First-principles data

Calculations on HfTiN2 (space group P4/mmm, No. 123) with r²SCAN yield a density of 9.90 g/cc, an energy relative to the most stable decomposition products of 46 meV per atom, an E_coh of 7.07 eV/atom and a DOS at E_F of 0.40 per eV per atom.
Calculations on ScTi2Pb (space group Cmcm, No. 63) with r²SCAN yield a density of 6.87 g/cc, an energy relative to the most stable decomposition products of -14 meV per atom, an E_coh of 4.38 eV/atom and a DOS at E_F of 0.53 per eV per atom.
Calculations on Cu10Hg3Zn2Ge5S20 (space group C2, No. 5) with r²SCAN yield a density of 5.09 g/cc, an energy relative to the most stable decomposition products of 3 meV per atom and an E_coh of 3.49 eV/atom.
Calculations on Ba2YInTe5 (space group Cmc2_1, No. 36) with r2SCAN+rVV10 yield a density of 5.66 g/cc, an energy relative to the most stable decomposition products of -9 meV per atom and an E_coh of 4.22 eV/atom.
Calculations on Pd5GeSb (space group P4/mmm, No. 123) with r2SCAN+rVV10 yield a density of 10.76 g/cc, an energy relative to the most stable decomposition products of 22 meV per atom, an E_coh of 4.62 eV/atom and a DOS at E_F of 0.37 per eV per atom.
With r²SCAN, we obtain for Zr2AlSi (space group Amm2) a density of 5.25 g/cc, an energy relative to the most stable decomposition products of 24 meV per atom, an E_coh of 5.69 eV/atom and a DOS at E_F of 0.48 per eV per atom.
With r2SCAN+rVV10, we obtain for AgC2S2O6F6 (space group P-1, No. 2) a density of 3.02 g/cc, an energy relative to the most stable decomposition products of 174 meV per atom and an E_coh of 4.16 eV/atom.
Calculations on PdAsS (space group P213) with r²SCAN yield a density of 6.58 g/cc, an energy relative to the most stable decomposition products of -52 meV per atom, an E_coh of 3.71 eV/atom and a DOS at E_F of 0.48 per eV per atom.
With r²SCAN, we obtain for Ce2Ni4Ga3 (space group C2/m, No. 12) a density of 7.90 g/cc, an energy relative to the most stable decomposition products of 192 meV per atom, an E_coh of 4.26 eV/atom and a DOS at E_F of 1.19 per eV per atom.
With r²SCAN, we obtain for CaAg2O4 (space group I41/a) a density of 5.99 g/cc, an energy relative to the most stable decomposition products of -63 meV per atom and an E_coh of 3.84 eV/atom.
With r²SCAN, we obtain for AcCuGa6 (space group P4/mmm, No. 123) a density of 7.66 g/cc, an energy relative to the most stable decomposition products of -14 meV per atom, an E_coh of 3.47 eV/atom and a DOS at E_F of 0.20 per eV per atom.
With r2SCAN+rVV10, we obtain for ZrCu4Ag (space group F-43m, No. 216) a density of 9.14 g/cc, an energy relative to the most stable decomposition products of -28 meV per atom, an E_coh of 4.44 eV/atom and a DOS at E_F of 0.62 per eV per atom.